Simulation summary

formula & symmetry & case & method & H adsorption energy (RPBE) [eV] & S adsorption energy (RPBE) [eV] & hydrogen adsorption energy minus sulfur adsorption energy calculated with the RPBE functional [eV] \\
\hline
MgRhP & Pnma & (112) face & RPBE & -0.25 & -1.14 & 0.89 \\
UPt4Au & F-43m & (111) face & RPBE & -0.57 & -1.53 & 0.97 \\